{"formula": "Sb2SSe2", "sg": "C2/m, monoclinic", "xc": "HSE06+D3(BJ)", "average volume per atom [Å^3/atom]": 25}
{"formula": "Ta3CuZn2", "sg": "P4/mmm, tetragonal", "xc": "r2SCAN+rVV10", "average volume per atom [Å^3/atom]": 15}
{"formula": "GaAl2BP4", "sg": "Pm", "xc": "DFT (r2SCAN)", "average volume per atom [Å^3/atom]": 18}
{"formula": "YPd5Si", "sg": "P4/mmm, tetragonal", "xc": "hybrid DFT (HSE06)", "average volume per atom [Å^3/atom]": 16}
{"formula": "Ti3InN", "sg": "Pm-3m, cubic", "xc": "SCAN", "average volume per atom [Å^3/atom]": 15}
{"formula": "WAl2Cu", "sg": "P4/mmm, tetragonal", "xc": "DFT (r2SCAN)", "average volume per atom [Å^3/atom]": 14}
{"formula": "K2LiTlI4", "sg": "P2/m, monoclinic", "xc": "DFT (PBEsol)", "average volume per atom [Å^3/atom]": 38}
{"formula": "Ta2CuRuNi2Ga2", "sg": "C222, orthorhombic", "xc": "PET-OMat-S (machine-learned potential)", "average volume per atom [Å^3/atom]": 14}